r2SCAN with semicore states gives an In atom (bonded to 5 O at 2.08 to 2.18 Å) in non-crystalline InGaZnO4 formed by cooling at 3 kelvin per picosecond (defect-free, quenched sample 8) (remark: such values missed their lab check, which had only other elements; a learned potential made the glass) a C_Q (e²qQ/h) of ¹¹⁵In of 239 MHz.